DFT results

- Ta/Hf(0001) (single adatom, B step, triangular microfacet): RPBE (remark: the same calculation in r2SCAN+rVV10 missed its lab check on barriers; the adatom is metastable, as it's lower once it enters or rearranges the surface) hopping barrier on the upper terrace 0.048 eV, hopping barrier along the step's foot 0.133 eV, barrier for descending the step by exchange, from its upper edge 0.083 eV, Ehrlich-Schwoebel barrier by exchange (descent saddle less terrace saddle) 0.051 eV